First-principles data

Crystal	System	Functional	Remark	Core-level O 1s binding-energy shift (relative to O bonded to C in gaseous CoCp(CO)2) [eV]
bare monoclinic HfO2(001)	O atom (bonded to C, and to Hf of the surface) of intact adsorbed CoCp(CO)2, coverage 0.95 per nm²	HSE06 ΔSCF on r2SCAN+rVV10 geometries	not checked against measurements; the surface is metastable, as it has a lower form; a bond of the surface opens; less sure, as electrons probably drifted into a level that the hole pulls down	-2.02